DFT results

* amorphous SiO2 with 4.1 OH/nm², band of the O-H stretch of OH bonded to Hf (the lower in wavenumber of 2 such; one mode per cell) at the reacting site after the step O-H* + O-Hf(OH)3* → (O)2Hf(OH)2* + H2O (earlier: HfCl4 binds at O-H and loses Cl as HCl, then H2O replaces the grafted group's Cl with OH, releasing HCl (three times)), 1.5 nm² cell: GGA-PBEsol (remark: not checked against measurements; one small patch, and a learned potential made the glass; the product may have lower forms; rough, from few k-points) IR band intensity per simulation cell (sum over both field directions parallel to the surface) 120 km/mol